Task: estimate the r²SCAN+rVV10 with HSE06 band edges result for P4/mbm Hf3Si2(110) deposited on Pbcm PbO(100) (remark: this method failed a lab check: a barrier's change between two metals on one substrate).
Answer: n-SBH 0.84 eV and p-SBH 2.06 eV

Q: What does r²SCAN with hybrid band edges give for amorphous Y2O3 deposited on MoSe2 monolayer (remark: a learned potential made the glass; this method failed its lab check)?
A: The conduction band lineup (insulator measured from the semiconductor) is 2.875 eV and the valence band lineup (semiconductor measured from the insulator) is 0.791 eV.

Task: estimate the r²SCAN+rVV10 with HSE06 band edges result for Cmcm CaTi2O4(001) deposited on P6_3/mmc InGaO3(0001) (remark: this method failed a lab check: a barrier's change between two metals on one substrate).
Answer: n-SBH -0.58 eV and p-SBH 3.88 eV

Task: estimate the r²SCAN with HSE06 band edges result for the Si(001)–Pt2Si interface, with segregated N (remark: this method failed its lab check).
Answer: n-SBH 0.70 eV and p-SBH 0.42 eV